Simulation summary

[r²SCAN+rVV10 and r²SCAN] CaSO4·2H2O [C2/c, monoclinic]: frequency of the strongest IR mode = 3628 cm^-1, I_IR of the strongest band = 2466 km/mol, total IR intensity = 9419 km/mol, frequency of the highest polar LO mode = 3688 cm^-1
[r²SCAN+rVV10] ZnIn2Se3S [P1, triclinic]: average on-site force constant of Zn = 98 N/m, average on-site force constant of In = 149 N/m, average on-site force constant of Se = 124 N/m, average on-site force constant of S = 129 N/m
[r²SCAN+U+rVV10] FeSn2(BO3)2 [C2/m, monoclinic]: average on-site force constant of Fe = 156 N/m, average on-site force constant of Sn = 151 N/m, average on-site force constant of B = 593 N/m, average on-site force constant of O = 299 N/m
[r2SCAN] Ca3LaP3 [P213], at 600 K: third-order force as a percentage of the second-order force for classical thermal displacements = 23, four-phonon percentage of the total scattering rate of heat-carrying phonons = 11, percent of lattice heat conduction due to interband phonon tunneling = 30
[r²SCAN+rVV10] Y2MgSe4 spinel, at 600 K: phonon frequency at which cumulative κ_lat reaches 50% of the total = 31 cm^-1, phonon frequency at which cumulative κ_lat reaches 90% of the total = 98 cm^-1
[r²SCAN+rVV10] TiP2O6F2 [P-3], at 300 K: phonon frequency at which cumulative κ_lat reaches 50% of the total = 63 cm^-1, phonon frequency at which cumulative κ_lat reaches 90% of the total = 348 cm^-1
[HSE06 + spin-orbit coupling] AgMgInSe3 [Cm, monoclinic]: relaxation-time-normalized electrical conductivity of the undoped crystal at 900 K = 0.0042 ×10¹⁸ per Ω m s
[HSE06 + spin-orbit coupling] InOCl [Pmmn, orthorhombic], n-type carriers: Seebeck coefficient at 600 K and a carrier concentration of 1e+18 cm⁻³ = -448 μV/K, Seebeck coefficient at 600 K and a carrier concentration of 1e+19 cm⁻³ = -254 μV/K, Seebeck coefficient at 600 K and a carrier concentration of 1e+20 cm⁻³ = -94 μV/K
[r2SCAN] MgGa2SiN4 [I-42m, tetragonal]: temperature coefficient of the valence band edge at 300 K (fixed lattice) = 0.21 meV/K, zero-point shift ΔE_VBM without lattice expansion = 167 meV, VB edge energy shift ΔE_v at 300 K excluding lattice expansion = 199 meV
[r2SCAN] Ca2BeSi2O7 [P-421m, tetragonal] (remark: signs depend on the cell's orientation): nonlinear optical coefficient d14 = -0.09 pm/V
[HSE06 + spin-orbit coupling] Na2AgAs [Cmcm, orthorhombic]: relaxation-time-normalized electrical conductivity of the undoped crystal at 600 K = 5.2e-05 ×10¹⁸ per Ω m s, relaxation-time-normalized electrical conductivity of the undoped crystal at 900 K = 0.0057 ×10¹⁸ per Ω m s
[r2SCAN] PrAsO4 [I41/a], at 600 K: phonon thermal conductivity in the a direction inside one 100 nm grain = 3.6 W m-1 K-1, b-axis κ_ph within one 100 nm crystallite = 3.6 W m-1 K-1, lattice contribution to the thermal conductivity along c within one grain of size 100 nm = 2.7 W m-1 K-1